Calculated properties

Calculations on a (110)-oriented surface of RuPt3 intermetallic (P4/mmm) (thickness t = 9.7 Å) with r2SCAN+SOC yield an electron work function of 5.47 eV.
Calculations on the neutral Ti vacancy in zinc hexafluorotitanate (P-31c) (48-atom supercell) with DD-r2SCANH yield a computed highest occupied to lowest unoccupied eigenvalue gap of 5.975 eV, a net μ_spin per cell of 4 μ_B and a largest local spin magnetic moment μ_spin of 0.854 μ_B.
With DFT-r2SCAN, we obtain for TiTa3Co7Cu (P3m1) (remark: doubtful) a D(E) averaged from about 0.4 eV below to about 0.4 eV above E_F of 1.046 states/eV per atom, a spin polarisation in the vicinity of the Fermi level of -8.11 % and a largest local spin magnetic moment μ_spin of 1.609 μ_B.
Calculations on the cadmium mercury zinc sulfide Cd2Hg2ZnS5 (Cm) with optB88-vdW (remark: doubtful: it includes the strain energy of another functional's geometry) yield an enthalpy of formation of -0.58 eV/atom.
Calculations on Mn2BrI5 (Amm2) with rev-vdW-DF2 yield a D(E) averaged from about 0.4 eV below to about 0.4 eV above E_F of 0.633 states/eV per atom, a spin polarisation in the vicinity of the Fermi level of 71.40 % and a largest local spin magnetic moment μ_spin of 3.713 μ_B.
With TM, we obtain for MnPdAl2 intermetallic (P4/mmm) a D(E) averaged from about 0.2 eV below to about 0.2 eV above E_F of 0.382 states/eV per atom, a mean carrier speed at the Fermi energy of 5.073 10⁵ m/s, a spin polarisation in the vicinity of the Fermi level of -37.96 % and a largest local spin magnetic moment μ_spin of 2.173 μ_B.
Calculations on neutral interstitial Ar in CaMnGe2O7 (C2) (33-atom supercell) with DFT-HSE06 yield a maximum host-atom displacement of 2.233 Å.
With DFT-r2SCAN, we obtain for the (110) surface of SrSc4Ni5 (P4/mmm) (9.0 Å film) a D(E) averaged from about 0.2 eV below to about 0.2 eV above E_F of 0.652 states/eV per atom.
Calculations on an As-on-Se substitution (site 2 of 7) in Hf2Zr2SSe7 (P3m1) (1 out of 28) with PET-OMAD-S+D3(BJ) (machine-learned potential) yield a substitution energy E_sub of 1.91 eV.
With DFT-HSE06, we obtain for a (100)-oriented surface of barium indium telluride BaIn2Te4 (I422) (thickness t = 4.2 Å) an electron affinity χ of 3.43 eV.
With DFT-r2SCAN, we obtain for LaPd4Sn6 intermetallic (I-42m) a unit-cell parameter a of 7.049 Å, a cell length c of 10.06 Å, a ρ of 8.485 g/cm3, a nearest-neighbor distance averaged over all atoms of 2.705 Å and a shortest interatomic distance d_min of 2.591 Å.
With DFT-r2SCAN, we obtain for a (110)-oriented surface of LaScPd2 intermetallic (P4/mmm) (thickness t = 4.8 Å) a surface energy σ of 0.87 J/m^2.
Calculations on Li4Ge2S5O (Cm) with DFT-r2SCAN yield an average nearest-neighbor distance around O (CN = 4) of 2.061 Å and an average nearest-neighbor distance around S (CN = 4) of 2.340 Å.
With HISS, we obtain for willemite (zinc silicate) a computed largest gap near E_F of 5.859 eV and a computed highest occupied to lowest unoccupied eigenvalue gap of 5.859 eV. As measured, Zn2SiO4 (R-3) has a band gap of 5.4 eV (willemite).
Calculations on the neutral O vacancy (site 3 of 4) in monoclinic lanthanum phosphate (24-atom host supercell, chemical potentials taken from the elemental phases) with DFT-PBEsol yield a defect formation energy of 4.69 eV.
With r2SCAN+D3(BJ), we obtain for a nanosheet of ZrP2O6F2 (P-3m1) (1-layer slab) an electron affinity χ of 3.46 eV.